According to hybrid DFT (HSE06), interstitial O in amorphous InGaZnO4 (at a site where it rests at charge 0 as a peroxide ion, with O bonded to Ga at 1.95 Å, Ga at 2.16 Å, and O bonded to Zn at 1.99 Å, Ga at 2.03 Å) (remark: a learned potential made the glass; not checked against measurements, and a related check on crystals missed; a single hole may be bound too weakly; one site in one model; includes a lasting rearrangement of the glass) has an effective two-electron correlation energy (U_eff) of -1.46 eV.